Within r2SCAN, the (110) IrRhAl2 surface in P4/mmm (6.3 Å film) is found to have a surface energy of 2.13 J/m². the (100) LaSbTe surface in P4/nmm (4.4 Å film) was studied in PBE (remark: doubtful: it includes the strain energy of another functional's geometry), where its surface energy equals 0.50 J/m². the (010) ordered NiSi0.5Ge0.5 surface in Pmc2_1 (5.7 Å film) was studied in PBEsol, where its surface energy equals 2.22 J/m². Within MACE-MPA-0 (machine-learned potential), the (11-20) ordered Sc0.5Al0.5N surface in P3m1 (6.7 Å film) is found to have a surface energy of 1.41 J/m².